DFT results

As4 Ga2 In5 Sb3 (space group R3m, #160), -3.6% uniaxial strain along [0001], other dimensions held
functional: GGA-PBEsol
remark: without LO-TO splitting
top optical phonon: 254 cm⁻¹

BaCuAs (space group P-6m2), on the lattice of BaCuP
functional: GGA-PBEsol
remark: without LO-TO splitting
top optical phonon: 235 cm⁻¹

Hf2PdSi2 (space group Immm), at 4.5 GPa
functional: HSE
remark: without LO-TO splitting
top optical phonon: 478 cm⁻¹

Au2 C2 N2 O1 S1 (space group Pm, #6), +3% biaxial strain in the (001) plane, other dimensions held
functional: HSE06+D3
remark: without LO-TO splitting
top optical phonon: 2320 cm⁻¹